Computed values

When CeRu2CP (Cmcm) is calculated with DFT-r2SCAN, the net magnetization is 0.00 μB per atom. We ran r²SCAN+rVV10 on LuO(NO3) (Aem2, No. 39) and found that its electron effective mass parallel to the layers is 2.8 mₑ, its DOS effective mass m_d* of the conduction band is 2.6 mₑ, its N_c at 300 K is 1.1e+20 cm⁻³, its energy separation to the next conduction band is 0.31 eV, its valence-band hole effective mass is 2.1 mₑ and its effective hole mass in the layer plane is 1.5 mₑ.